We ran optB88-vdW//rev-vdW-DF2 on the reaction Ni(tmeda)Cl* + Al(C2H5)3Cl* → Ni(tmeda)(C2H5)Cl* + Al(C2H5)2Cl* on Al-terminated Ni2Al3(10-11) (tmeda: tetramethylethylenediamine) (remark: the same calculation in rev-vdW-DF2 missed its lab check; the path may rise further; only an estimate, as no saddle converged) and found that its barrier height from the separately adsorbed reactants is 1.10 eV.
When the reaction TiCpCl3* + H* → TiCpCl2* + HCl* on Al-terminated Al3Ti(110) precovered with 17.1 H per nm² (1.4 nm² surface supercell) is calculated with RPBE//rev-vdW-DF2 (remark: the layer rearranges into a higher form than its reference, and a lower one may exist; the search may have missed a lower arrangement of the layer), the barrier height from the separately adsorbed reactants is 2.18 eV.
We ran RPBE//rev-vdW-DF2 on the reaction WBr₅* + B* → WBr₄* + BBr* on the W(110) surface (remark: close to its periodic image, so may depend on the cell's size; the path's real top is probably higher; only an estimate, as no saddle converged; further bonds break past the saddle) and found that its barrier height from the separately adsorbed reactants is 0.48 eV.
When the reaction Ir(cod)(Cp)* + O* → Ir(cyclo[CCH2CH2CHCHCH2CH2CH])(Cp)* + OH* on Ir(211) precovered with 7.7 O per nm² (1.82 nm² cell, cod: 1,5-cyclooctadiene) is calculated with rev-vdW-DF2 (remark: this method missed its lab check on clean surfaces' barriers), the barrier height from the separately adsorbed reactants is 0.97 eV.
We ran rev-vdW-DF2 on the reaction H2O* + I* → HI* + OH* on Mo(110) precovered with 6.2 I per nm² (1.12 nm² cell) (remark: this method missed its lab check on clean surfaces' barriers; the path may rise further; only an estimate, as no saddle converged) and found that its barrier height from the separately adsorbed reactants is 1.09 eV and its reverse Ea relative to isolated adsorbed products is 0.08 eV.
We ran r²SCAN+rVV10//rev-vdW-DF2 on the surface step MoF₆* + SiCl₃* → MoF₅* + SiCl₃F* at MoSi₂(110) in its tetragonal phase with mixed Mo/Si termination (remark: the same calculation in rev-vdW-DF2 missed its lab check; DFT didn't follow the whole path) and found that its barrier height from the separately adsorbed reactants is 0.61 eV.
When the surface reaction of adsorbed ZrHF₃ with adsorbed H, giving adsorbed ZrF₃ and H₂, on the Al-terminated (110) face of D0₂₃-type ZrAl₃ is calculated with rev-vdW-DF2 (remark: this method missed its lab check; the saddle is mainly another motion than the bond's breaking), the barrier height from the separately adsorbed reactants is 1.35 eV.
We ran r²SCAN+rVV10//rev-vdW-DF2 on the reaction NiCl2* + H* → NiCl* + HCl* on Ni-terminated δ-Ni2Si(100) (axes b < a < c) precovered with 11.5 H per nm² (1.05 nm² cell) (remark: the same calculation in rev-vdW-DF2 missed its lab check on clean surfaces' barriers; the layer rearranges into a higher form than its reference, and a lower one may exist; the path's real top is probably higher; only an estimate, as no saddle converged) and found that its barrier height from the separately adsorbed reactants is 0.62 eV and its transition-state energy relative to that on the clean surface, both referenced to the gas phase is 0.91 eV.